CsIS3 (#160) by DFT (r2SCAN) => highest Γ-point phonon frequency of the simulation cell 361.6 cm-1
LiYSe2 (#166), on the lattice of LiYS2 by hybrid DFT (HSE06) => calculated band gap 1.63 eV
CsKCd2P2 (#164) by DFT (PBEsol) => orientationally averaged effective hole mass (harmonic average) 0.084 m_0, Hill-averaged shear modulus G_H 20.80 GPa, aggregate Young's modulus Y (VRH) 51.43 GPa, C11 92.04 GPa, C12 34.43 GPa
Rb2GeF2Cl4 (#139) by SevenNet-l3i5 (machine-learned potential) => cell volume per atom 26.7 Å³/atom